DFT results

Compound	Space group	Case	Functional	Remark	Result
Ca2GaGeP	P21/m, monoclinic	mobile electrons	r2SCAN with spin–orbit coupling	The undoped crystal's own electrons and holes change the coefficient by 10 μV/K or more up to 10¹⁹ per cm³ at 300 K, up to 10²⁰ at 600 K and up to 10²⁰ at 900 K, and the second set's often at heavier doping and lower temperature too. Those values, of which some even have their sign reversed, hang on the gap, and on giving electrons and holes the same relaxation time. r2SCAN usually makes a gap too narrow. HSE06 gives these bands a gap of 0.34 eV	Seebeck coefficient at 600 K (doping 1e+19 per cm³) -4 μV/K
BaTl2	P63/mmc, hexagonal	p-type conduction	HSE06 with spin–orbit coupling	-	Seebeck coefficient at 600 K (doping 1e+20 per cm³) -9 μV/K